DFT results

4H-SiC, doped with 10^19.5 cm⁻³ Al, grown at 1550 °C with anion share 1 and 10^0 bar of hydrogen | VASP (PBEsol) (remark: hydrogen from H2 or its compound with the anion, whichever gives it the lower chemical potential; in holes, at the solubility limit) | log10 of the maximum achievable doping in cm⁻³ 19.52
WS2 grown in a hydrogen ambient (10^−3.5 bar, 1000 °C, anion share 0.3) with Nb at a doping level of 10^19.5 cm⁻³ and given a post-growth anneal at 425 °C | VASP (PBEsol) (remark: hydrogen from H2 or its compound with the anion, whichever gives it the lower chemical potential; in holes, at the solubility limit) | log10 of the maximum achievable doping in cm⁻³ 20.57
SnSe grown in a hydrogen ambient (10^−4 bar, 500 °C, anion share 1) with Na at a doping level of 10^18.1 cm⁻³ and given a post-growth anneal at 350 °C | VASP (PBEsol with hybrid band edges) (remark: in holes, at the solubility limit) | log10 of the maximum achievable doping in cm⁻³ 20.05
K-doped SnS (10^18.75 cm⁻³) grown at 480 °C with an anion share of 1 | Our DFT code (r2SCAN) (remark: in holes, at the solubility limit) | log10 of the maximum achievable doping in cm⁻³ 20.01